Simulation summary

r²SCAN+rVV10 with HSE06 band edges run on YSi2(11-20) [P6/mmm]/TlInSe2(100) [I4/mcm] stack (remark: this method failed a lab check: a barrier's change between two metals on one substrate) finished: n-type barrier height = -0.179 eV, p-type barrier height = 1.13 eV
r²SCAN+rVV10 with HSE06 band edges run on SrPd2(110) [Fd-3m]/SiC(110) [F-43m] stack (remark: this method failed a lab check: a barrier's change between two metals on one substrate) finished: n-type barrier height = 0.824 eV, p-type barrier height = 1.40 eV